O-site H (H_O) in an amorphous InGaZnO4 model cooled at 3 K/ps, charge +1, with H bonded to Ga at 1.63 Å, Zn at 1.97 Å, and 2.72 Å from the nearest O by r2SCAN meta-GGA (remark: a learned potential made the glass; this method's wavenumbers just missed their lab check) => highest-frequency H vibrational mode (harmonic) 1583 1/cm, Bader charge of H -0.43 e